Computed values

Q: What does HSE06 give for CuHgSCl in Pbam?
A: The theoretical lowest direct bandgap is 1.89 eV.

Task: estimate the r²SCAN result for LiTa2O4(AsO4) in P1.
Answer: density ρ 5.91 g/cm^3, formation energy with respect to competing phases 62 meV per atom and atomization energy per atom 6.07 eV per atom

Q: What does r²SCAN give for CuCo2Se2 in I4/mmm (remark: the magnetic order is undecided)?
A: The magnetic moment is 0.00 μB per atom.

Q: What does HSE06 give for Cs2Be2PtSe4 in Cmc21?
A: The theoretical lowest direct bandgap is 2.87 eV.